Crystal & System & Theory & Remark & Isotropic component of the boron-11 hyperfine interaction [MHz] & Axial part b of the boron-11 hyperfine tensor (where A∥ = a + 2b) [MHz] & C$_{Q}$(¹¹B) [MHz] & Integrated spin magnetization in the atom's Voronoi volume [electrons] \\
\hline
zinc-blende boron nitride & O–S defect pair ($\mathrm{O_{N}}$–$\mathrm{S_{N}}$), charge +1, spin 1/2, about Cs symmetry, nucleus: B with 3 N at 1.53 to 1.54 Å and 1 S at 1.78 Å, 2.66 Å from the atom with the most spin & DD-PBE0 on HSE06 geometries & this charge is never the stable one & 26.0 & 2.55 & 0.79 & 0.040 \\